- splitting of surface-bound OH into adsorbed hydrogen and oxygen atoms on Al/Rh-terminated RhAl(110): r²SCAN+rVV10//rev-vdW-DF2 (remark: the same calculation in rev-vdW-DF2 missed its lab check) activation barrier from the adsorbed reactant 0.89 eV
- H3PO4-assisted hydrolysis of the Si–H bond of the silicon cluster model SiH(SiH3)2-H in aqueous solution, extra explicit H2O: 3, etchant: 1 mol/L, pathway: direct, no adduct: r²SCAN-D4/SMD//B3LYP-D4 (remark: this method missed its lab check) Gibbs energy barrier at 25 °C (largest rise from the reactants or any minimum reached first) 115.2 kJ/mol, log10 of the Eyring rate per bond in s⁻¹ (25 °C, 1 mol/L of etchant) -7.4
- amorphous SiO2 with 4.1 OH per nm², reaction BuCCH → C6H9* + H* (by C-H scission, opening one of the surface's Si-O bonds; BuCCH = 1-hexyne), 1.45 nm² cell: HSE06-D3(BJ)//r²SCAN+rVV10 (remark: r2SCAN+rVV10 missed its lab check on barriers; a higher saddle may lie on the way; one patch of a glass that a learned potential made; the slab has a lower form) activation barrier (from the adsorbed state) 2.26 eV, transition-state energy (relative to the separated reactants) 1.23 eV
- a-InZnO (In:Zn = 1:3), O atom (bonded to 1 In and 3 Zn; to 1 In and 4 Zn without the defect; 3.76 Å from the defect) at interstitial H (charge -1; as a hydroxyl; nearest metals Zn at 2.3 Å, Zn at 2.4 Å, In at 2.7 Å, Zn at 2.7 Å and Zn at 2.8 Å): r2SCAN (remark: such values missed their lab check; a learned potential made the glass; it may ionize in a larger cell; metals trap two of the electrons, and in HSE06 such forms are almost never as stable as charge +1; the sign means little, as η is near 1) quadrupole coupling C_Q of ¹⁷O -3.06 MHz, field-gradient asymmetry η 0.99
- amorphous Al2O3 with 7.2 OH/nm², reaction O-H* + SiMe2(nOct)(NMe2) → O-SiMe2(nOct)* + HNMe2 (SiMe2(nOct)(NMe2) = (dimethylamino)dimethyl(octyl)silane), A = 2.22 nm² per cell: ωB97M-V//r²SCAN+rVV10 (remark: r2SCAN+rVV10 missed its lab check on barriers; a lower path may exist; crowded by its periodic images; one patch of a glass that a learned potential made; the slab has a lower form) activation barrier (from the adsorbed state) 1.34 eV
- diamond cubic Si [Fd-3m], In on Si's site, net spin 1 μB at charge 0 and 0 μB at charge -1: HSE06 (remark: depends on the cell's size; such values missed their lab check) emission width at 0 K (electron capture at charge 0) 0.10 eV
- Ga2O3 (amorphous), O atom (bonded to 3 Ga; 3.31 Å from the defect) (the lower in shift of 2 such) at an O vacancy holding one H (charge -1; as H on metal; the missing O was bonded to 3 Ga; nearest metals Ga at 1.7 Å, Ga at 1.9 Å, Ga at 2.3 Å, Ga at 3.4 Å and Ga at 3.6 Å): r2SCAN (remark: not checked against measurements; a learned potential made the glass; metals trap two of the electrons, and in HSE06 such forms are almost never as stable as charge +1; without the cell's charged background, about 0.2 eV higher per unit of positive charge; with the core hole its sign may differ) initial-state O 1s binding-energy shift (relative to its element's mean in the defect-free film) -0.24 eV, initial-state O 1s binding-energy shift (relative to the same atom without the defect) -0.53 eV
- 4H-silicon carbide [P6_3mc], V(Si), 4H host, nearly Cs-symmetric S = 1/2 center at the silicon k site, net charge -3: HSE06 net spin on all the C atoms 0.96 electrons, net spin on all the Si atoms 0.04 electrons